G₀W₀@r2SCAN (with r2SCAN's spin-orbit coupling added) predicts that LiBiSe2 (lithium bismuth selenide) (R-3m, rhombohedral) has a minimum vertical band gap from one-shot GW with spin-orbit coupling of 0.96 eV and a lowest direct bandgap relative to the fundamental bandgap (one-shot GW with spin-orbit interaction) of 0.00 eV.
r2SCAN predicts that Nb4MoSi3 (I4/mcm) has a volume per atom of 16 Å³/atom.
HSE06 predicts that Cs2AgBr3 (cesium silver bromide) (Pnma, orthorhombic) has a calculated electronic band gap of 4.1 eV.
r2SCAN gives a LiNbO3-type SnZnO3(01-15) slab (R3c, rhombohedral) (remark: may be polar) a surface energy of 1.6 J m-2.
r2SCAN+rVV10 gives InGaAs2 (indium gallium arsenide) (P-4m2, tetragonal) a ρ of 5.50 g/cm³, an E_hull (compound itself excluded from the hull) of 22 meV/atom and an atomisation energy per atom of 3.32 eV per atom.
r2SCAN gives CsGaSe2 (I-4m2) a magnetic moment of 0.0 μ_B/atom.
r2SCAN gives a neutral manganese-site vacancy in Ac3MnSi5 (actinium manganese silicide) (Fdd2, orthorhombic) a ΔM_tot per vacancy of -4.12 Bohr magnetons.
r2SCAN predicts that TlCeSe2 (R-3m) has a ΔH_f of -1.6 eV per atom.
HSE06 predicts that SnWO4 (tin tungsten oxide) (P2_1/c, monoclinic) has a calculated electronic band gap of 3.4 eV. Measurements on SnWO4 (β, P213) find a band gap of 2.7 eV (approximate).
DD-r2SCANH with spin-orbit coupling gives CsKSi2 (cesium potassium silicide) (P23, cubic) a calculated electronic band gap of 2.2 eV.
the study of a defect in HSE06 (with r2SCAN's lattice and size correction) gives hydrogen at an interstitial site in Mg3Ti2O7 (magnesium titanium oxide) (Cmc2_1, orthorhombic) a HSE06 donor level of H_i below the conduction band minimum of 0.60 eV, a HSE06 energy separation between the deepest defect level and the nearest band edge of 0.60 eV and a H⁺ interstitial formation energy at the valence band edge with respect to gas-phase H2 (HSE06 hybrid functional) of -2.15 eV.
r2SCAN with independent particles and HSE06's gap, at 589 nm gives LaYO3 (lanthanum yttrium oxide) (R-3, rhombohedral) (gap: HSE06, wavelength: 589, thickness: 500) a n at 589 nm (for ħω < direct E_g) of 1.96 and an optical birefringence at λ = 589 nm (provided ħω is below the direct bandgap) of 0.000.
r2SCAN gives CdZn3In2Al2As4S4 (P1) a ρ of 4.56 g/cm³, an E_hull (compound itself excluded from the hull) of 44 meV/atom and an atomisation energy per atom of 3.24 eV per atom.
r2SCAN predicts that CeTb3Se6 (R3) has a ρ of 6.05 g/cm³ and an E_hull (compound itself excluded from the hull) of 37 meV/atom.
HSE06 predicts that Rb2TeO2F4 (I4/mmm, tetragonal) has a calculated min. direct gap of 5.31 eV and a calculated E_gap with SO coupling of 5.31 eV.
r2SCAN gives Ta4Zr3Sc2Y2C8 (C2/m, monoclinic) a ΔH_f of -0.7 eV per atom.
r2SCAN predicts that intermetallic NiCuZn2 (P4/mmm, tetragonal) has an elastic shear modulus of 45 GPa and an elastic modulus (E) of 122 GPa.
r2SCAN gives the (101) surface of NaSr5Zn6O12 (Pmn21) a surface energy of 0.8 J m-2.
r2SCAN predicts that a beta-YbBO3(10-14) slab has an ionization energy of 6.3 eV.
GW (G₀W₀@r2SCAN) gives Li2CdTiTe4 (lithium cadmium titanium telluride) (I-42m, tetragonal) (start: r²SCAN) a calculated electronic band gap of 1.8 eV.
PBEsol gives Hf8YNaC2N8 (P2/m, monoclinic) a ρ of 11.59 g/cm³, an E_hull (compound itself excluded from the hull) of 5 meV/atom and a total density of states (TDOS) at E_F of 0.20 per eV per atom.
r2SCAN+rVV10 gives the (10-14) surface of NaLaTe2 (sodium lanthanum telluride) (R-3m, rhombohedral) a surface energy of 0.4 J m-2.
r2SCAN gives MnAl2As3 (manganese aluminum arsenide) (R3m, rhombohedral) a magnetic moment of 0.7 μ_B/atom.
r2SCAN predicts that a Heusler AlMnPd2(331) slab has a work function Φ of 4.3 eV.